Computed values

LuAlGeO5 (Pbam, no. 55) was studied in r2SCAN, where its computed band gap equals 4.57 eV.

Within the Boltzmann equation for a metal (r2SCAN, scaled by Ziman's formula, with PBEsol's spin-orbit correction), Hf4B2N3 (P-3m1, no. 164) (spin-orbit: if heavy) is found to have a phonon-limited resistivity at 77 K by Ziman's formula in r2SCAN, with any correction for spin-orbit coupling of 3.18 μΩ cm.